Calculated properties

Hf-Zr-Ti-Sn compound Hf₂ZrTi₃Sn₃ in Amm2
functional: r2SCAN
ΔEf: -0.43 eV atom⁻¹

InVO₄-I, Hf_In (site 2 of 2), 1 in 4
functional: LDA
computed largest spacing between adjacent energy levels near the Fermi level: 2.652 eV
computed highest occupied to lowest unoccupied eigenvalue gap: 0.030 eV

Pt-Cu compound Pt₂Cu in P3m1, Ag_Pt (site 1 of 4), 1 in 24
functional: r2SCAN
average DOS within approximately ±0.4 eV of the Fermi level: 0.746 states/eV per atom

TiTaFeCo in F-43m, (110) surface, 6.3 Å film
functional: PBEsol
average DOS within approximately ±0.2 eV of the Fermi level: 0.760 states/eV per atom
spin polarization around the Fermi energy: 5.58 %
maximum site-projected spin moment: 0.553 μ_B

Sr₃CaO₄ (strontium calcium oxide) in Pm3̄m
functional: LDA
VRH shear modulus G: 67.56 GPa
Hill Young's modulus EH: 167.8 GPa
C11: 217.7 GPa
C12: 53.95 GPa
C44: 59.42 GPa
VRH Poisson's ratio: 0.242

rock-salt SrPo(001), 10.1 Å film
functional: HSE06
ionisation energy: 4.76 eV

WMo₃S₆Te₂ in P3m1, Fe_Mo (site 3 of 3), 8.33% Fe
functional: rVV10
remark: doubtful: the moment doesn't fit the electron count, so bands are partly filled on this k-mesh
computed highest occupied to lowest unoccupied eigenvalue gap: 0.000 eV

Al₂Se₃ (aluminum selenide) in I4₁md, V_Al (q = 0), 30-atom cell, Al-rich
functional: PBEsol
ΔEf: 3.29 eV

Al₂B₅N₇ in R3m, C_N (site 4 of 7), 14.3% C
functional: vdW-DF2
computed largest spacing between adjacent energy levels near the Fermi level: 1.341 eV
computed highest occupied to lowest unoccupied eigenvalue gap: 0.000 eV

IrCo2Al in P4/mmm, (110) surface, 3.7 Å film
functional: LDA
average DOS within approximately ±0.2 eV of the Fermi level: 1.630 states/eV per atom
spin polarization around the Fermi energy: -46.65 %
maximum site-projected spin moment: 1.159 μ_B

Ba6IrPtAu2 in R3
functional: r2SCAN+rVV10+SOC
ΔEf: -0.46 eV atom⁻¹

TlMnCl3 in Pnma, (010) surface, 7.5 Å film
functional: r2SCAN
maximum site-projected spin moment: 4.502 μ_B

Si5C2Sn3 in Cm, neutral Sn-on-Si antisite (next to 3 Si and 1 Sn), 30-atom cell, from the pure elements
functional: PET-OMAD-S (machine-learned potential)
ΔEf: 0.39 eV

Ba-Zn-Ga compound BaZn₃Ga in I4mm, (100)-oriented surface, 4.5 Å film
functional: HSE12s
average DOS within approximately ±0.2 eV of the Fermi level: 0.565 states/eV per atom

Gd-Ni-Ga compound GdNiGa₄ in P2₁/m
functional: PBEsol
average DOS within approximately ±0.4 eV of the Fermi level: 0.394 states/eV per atom
spin polarization around the Fermi energy: -21.11 %
maximum site-projected spin moment: 6.903 μ_B

InAlTe₃ (indium aluminum telluride) in Cc, Cd_Al, 1 in 6
functional: RS-DDH
computed largest spacing between adjacent energy levels near the Fermi level: 0.931 eV
total magnetic moment per cell: 1 μ_B
maximum site-projected spin moment: 0.271 μ_B

Mn-Fe-Al compound MnFeAl₂ in Fm3̄m, (110)-oriented surface, 6.1 Å film
functional: HSE06
total magnetic moment per atom: 1.48 μB per atom

BaPtZn3 in Cmc21, (010) surface, 6.0 Å film
functional: r2SCAN
computed band-gap energy: 0.00 eV

Cs₄CrTe₄ (cesium chromium telluride) in I4̄2m, (110)-oriented surface, 5.3 Å film
functional: HSE06
remark: doubtful: the step to a band edge, which was taken from another method's bands, may not hold here
ionisation energy: 3.83 eV

Nb-Rh-Pt-Cu compound NbRhPtCu in I4̄m2, (100)-oriented surface, 7.8 Å film
functional: r2SCAN
computed band-gap energy: 0.00 eV

Mo-Ru-Ni compound MoRu₂Ni in Imm2, (100)-oriented surface, 6.8 Å film
functional: HSE06
electron work function: 4.40 eV

AgBiSBr₂ in Cmcm, P_S, 1 in 6
functional: N12
computed largest spacing between adjacent energy levels near the Fermi level: 0.488 eV
computed highest occupied to lowest unoccupied eigenvalue gap: 0.000 eV

HfGe₃O₈ in C2/m, In_Ge (site 2 of 2), 1 in 9
functional: r2SCAN
substitution energy: 2.18 eV

LiCr₂IO₆ in R3
functional: MACE-MPA-0 (machine-learned potential)
atomic volume: 11.4 Å³/atom

Pd-Ag-Cu compound Pd₂AgCu₃ in P4/mmm
functional: PBEsol
C33: 192.0 GPa
C44: 104.1 GPa
VRH Poisson's ratio: 0.371

Zr4NbN4 in I4/m, (100) surface, 3.5 Å film
functional: vdW-DF3-opt1
remark: doubtful: it includes the strain energy of another functional's geometry
surface energy γ: 2.40 J m-2

PbCdSn₂Se₄ (lead cadmium tin selenide) in C2/m
functional: PBEsol
VRH shear modulus G: 23.64 GPa
Hill Young's modulus EH: 62.27 GPa
VRH Poisson's ratio: 0.317
longitudinal sound velocity vl (polycrystalline): 3.557 km s⁻¹
vt (polycrystal): 1.840 km s⁻¹
Debye temperature (elastic): 207.1 K

ZrTi₂V₃C₆ (zirconium titanium vanadium carbide) in C2/m, Mn_Ti, 1 in 4
functional: r2SCAN
unit-cell parameter a: 15.71 angstrom
b: 3.032 angstrom
c-axis lattice parameter: 5.281 angstrom
average bond length at the dopant site (6 nearest neighbors): 2.127 angstrom
relative change in volume per atom: -0.714 %

La-Sc-Ga compound LaScGa₂ in P4/mmm
functional: HISS
C33: 125.6 GPa
C44: 60.11 GPa
VRH Poisson's ratio: 0.261

Cs₂TaCl₆ (cesium tantalum chloride) in P3̄m1
functional: MS2
average DOS within approximately ±0.4 eV of the Fermi level: 0.825 states/eV per atom

hexagonal La₂O₃(101̄1), 8.9 Å film
functional: HSE06
ionisation energy: 2.95 eV

Mg₄SnSe₂STe₂ in Pm
functional: WC
computed band-gap energy: 0.49 eV